At the PBEsol level, a Fe$_\text{Ag}$ center (site 1 of 2) in 4H-Ag (space group P6$_3$/mmc) (1/36 substitution) shows a density of states N(E) averaged over approximately E$_F$ ± 0.4 eV of 0.345 states/eV per atom, a spin polarization near the Fermi level of -21.08 % and a largest atomic spin magnetic moment of 3.003 Bohr magnetons.
According to PBEsol, Zr4C2AsSe (space group P-6m2) has a density of states N(E) averaged over approximately E$_F$ ± 0.4 eV of 0.401 states/eV per atom.
At the HSE03 level, a neutral V$_\text{Sc}$ center (5-fold site) in trigonal Sc$_{10}$As$_3$Se$_3$ (space group P31m) (supercell of 48 atoms) shows a density of states N(E) averaged over approximately E$_F$ ± 0.4 eV of 0.595 states/eV per atom.
At the r2SCAN+SOC level, a neutral V$_\text{Au}$ center (site 3 of 3) in tetragonal Ca$_2$MgAu$_4$Ga$_3$ (space group P$\bar{4}$m2) (supercell of 30 atoms) shows a density of states N(E) averaged over approximately E$_F$ ± 0.4 eV of 0.425 states/eV per atom.
According to HSE06, a Cl$_\text{Se}$ center in cubic Y$_4$AsSe$_3$ (space group Pm$\bar{3}$m) (1/12 substitution) has a density of states N(E) averaged over approximately E$_F$ ± 0.4 eV of 0.403 states/eV per atom.
At the r2SCAN level, triclinic Ta$_{12}$MoW$_5$ (space group P$\bar{1}$) (well-separated dopants) shows a density of states N(E) averaged over approximately E$_F$ ± 0.4 eV of 0.919 states/eV per atom and a pairwise interaction energy ΔE$_{int}$ (positive = repulsive) of -0.003 eV.
According to r2SCAN, a Pd$_\text{Ru}$ center (site 1 of 2) in tetragonal Hf$_5$Ru$_3$ (space group P4/mmm) (1/12 substitution) has a density of states N(E) averaged over approximately E$_F$ ± 0.4 eV of 0.668 states/eV per atom.
According to optB86b-vdW, tetragonal AgBF$_5$ (space group P4/n) has a density of states N(E) averaged over approximately E$_F$ ± 0.4 eV of 0.167 states/eV per atom.
At the PBEsol level, Nb4N5 (space group I4/m) shows a density of states N(E) averaged over approximately E$_F$ ± 0.4 eV of 0.242 states/eV per atom.
At the PBEsol level, a neutral Al vacancy (next to 6 Al and 6 Cr) in TiCrAlC (space group P-6m2) (32-atom cell) shows a density of states N(E) averaged over approximately E$_F$ ± 0.4 eV of 0.660 states/eV per atom, a total magnetization of the cell of 0.028 Bohr magnetons and a largest atomic spin magnetic moment of 0.129 Bohr magnetons.
According to r2SCAN+D3(BJ), a neutral V$_\text{Hf}$ center (5-fold site) in monoclinic HfSnS$_3$Te (space group Cm) (supercell of 24 atoms) (remark: doubtful: the average over energy may be far from the value at the Fermi level itself, and can even change the other way) has a density of states N(E) averaged over approximately E$_F$ ± 0.4 eV of 0.082 states/eV per atom.
At the revTPSS level, a Pb$_\text{Ru}$ center (site 1 of 2) in orthorhombic Ru$_2$Si (space group Pnma) (x_Pb = 12.5%) shows a density of states N(E) averaged over approximately E$_F$ ± 0.4 eV of 0.637 states/eV per atom.
According to GAM, tetragonal Y$_4$HfC$_4$N (space group I4/m) has a density of states N(E) averaged over approximately E$_F$ ± 0.4 eV of 0.608 states/eV per atom and an excess enthalpy over a mechanical mixture of I4/m Y$_4$HfN$_5$ and I4/m Y$_4$HfC$_5$ of 7.706 meV per atom.
At the PBEsol level, a neutral Mo vacancy (site 1 of 4) in Mo15Co (space group Pm-3m) (32-atom cell) shows a density of states N(E) averaged over approximately E$_F$ ± 0.4 eV of 0.847 states/eV per atom, a spin polarization near the Fermi level of -2.99 %, a total magnetization of the cell of 2.296 Bohr magnetons and a largest atomic spin magnetic moment of 1.065 Bohr magnetons.
According to HSE03, a neutral Ba$_\text{i}$ center in cubic Ba$_2$IrO$_6$ (space group Fm$\bar{3}$m) (supercell of 72 atoms) has a density of states N(E) averaged over approximately E$_F$ ± 0.4 eV of 0.543 states/eV per atom.
According to r2SCAN, a neutral W vacancy (site 2 of 3) in W5Mo3 (space group P4/mmm) (32-atom cell) has a density of states N(E) averaged over approximately E$_F$ ± 0.4 eV of 0.550 states/eV per atom.
At the PBEsol level, orthorhombic Mg$_5$Zn (space group Pmmm) shows a density of states N(E) averaged over approximately E$_F$ ± 0.4 eV of 0.392 states/eV per atom.
At the r2SCAN level, a neutral Ir$_\text{Ti}$ center in cubic TiIrAl$_3$ (space group Pm$\bar{3}$m) (supercell of 30 atoms) shows a density of states N(E) averaged over approximately E$_F$ ± 0.4 eV of 0.481 states/eV per atom, a spin polarization near the Fermi level of 26.22 %, a total magnetization of the cell of 6.441 Bohr magnetons and a largest atomic spin magnetic moment of 0.905 Bohr magnetons.
At the HSE06 level, Pd substituting for Co in Co2AlSi2 (space group P-3m1) (1 in 12) shows a density of states N(E) averaged over approximately E$_F$ ± 0.4 eV of 0.204 states/eV per atom.
At the PBEsol level, a neutral Co-on-Ni antisite (next to 8 Al, 2 Co and 4 Rh) in Rh3CoNi3Al7 (space group P1) (28-atom cell) shows a density of states N(E) averaged over approximately E$_F$ ± 0.4 eV of 0.482 states/eV per atom.
At the HISS level, tetragonal U$_4$Ir$_4$TlIn (space group P4/m) shows a density of states N(E) averaged over approximately E$_F$ ± 0.4 eV of 0.503 states/eV per atom, a spin polarization near the Fermi level of 13.49 % and a largest atomic spin magnetic moment of 1.929 Bohr magnetons.
At the optB88-vdW level, Y3Ir2Pd (space group Cmmm) shows a density of states N(E) averaged over approximately E$_F$ ± 0.4 eV of 0.467 states/eV per atom.
At the r2SCAN+D3(BJ) level, a neutral Si vacancy in Pd5Si (space group Cmcm) (36-atom cell) shows a density of states N(E) averaged over approximately E$_F$ ± 0.4 eV of 0.723 states/eV per atom.
According to HSE06, a neutral Ir$_\text{Si}$ center (next to 1 Ir, 7 Ru and 6 Si) in orthorhombic Ru$_7$IrSi$_8$ (space group Fmmm) (supercell of 32 atoms) (remark: doubtful) has a density of states N(E) averaged over approximately E$_F$ ± 0.4 eV of 0.230 states/eV per atom.